Crystal & Space group & System & Method & Result \\
\hline
Ag3Bi5I12 & R3 & no spin & r²SCAN & volume 42.0 Å³/atom \\
Σ5(310) grain boundary in copper with segregated tantalum & - & - & PBE & boundary energy -0.110 J/m²; segregation energy -1.28 eV per solute; embrittling potency -0.813 eV per solute; segregation energy of the least bound solute -1.28 eV \\
TiGeSi2O8 & P-4m2 & (001) surface, against: Si & HSE06, with the vacuum from r²SCAN+rVV10 & ionisation energy by HSE06 9.40 eV; electron affinity by HSE06 3.89 eV \\
AgYGe & P$\bar{6}$2m & - & PBE & net moment 0.00 μB/atom \\
BiMo$_2$Ta$_7$ & P4/nmm & - & r²SCAN+rVV10 & energy of formation -0.06 eV/atom \\
HfO2: monoclinic HfO2 with 1 Si and 2 H added, and 1 Hf and 1 O removed, in charge state −2, structure e6808a & - & - & r²SCAN & energy from the start -1.84 eV \\
FeNi$_2$Te$_2$ & P2$_1$/m & - & r²SCAN & net moment 0.00 μB/atom \\
Sc$_2$CCl$_2$ & R$\bar{3}$m & - & optB86b-vdW & density 3.21 g/cm³; energy above competing phases -44 meV/atom \\
SnTi$_3$LaSb$_3$ & P3m1 & - & r²SCAN & density 6.30 g/cm³; energy above competing phases 142 meV/atom; cohesive energy 4.23 eV/atom; states at Fermi level 0.52 per eV per atom \\
NbOBr$_2$ (niobium oxydibromide) & C2 & - & r²SCAN+rVV10 & barrier to sliding 4.62 meV/Å² \\
GaAs with 10% GaP, doped with 10^17.9 cm⁻³ Zn, grown at 800 °C with anion share 0.94 and 10^−1.5 bar of hydrogen, annealed at 425 °C & - & - & our DFT code (r²SCAN) & supersaturation -0.944 eV \\
In knocked out of InAs at −1% strain & - & - & VASP (LDA) & displacement threshold 8.77 eV; barrier against return 0.542 eV; pair's relaxation volume -15.7 Å³ \\
Ca$_2$BaSb$_2$ & Pnma & - & r²SCAN & volume 36.3 Å³/atom \\
(21$\bar{3}$0) AuPt$_5$Hf$_2$ surface & P$\bar{6}$2m & - & r²SCAN & surface energy 1.90 J/m2 \\
AuPdZr & Cmcm & - & r²SCAN & energy of formation -0.79 eV/atom \\
Ir$_2$CsGe$_2$ & I4/mmm & - & r²SCAN & volume 25.0 Å³/atom \\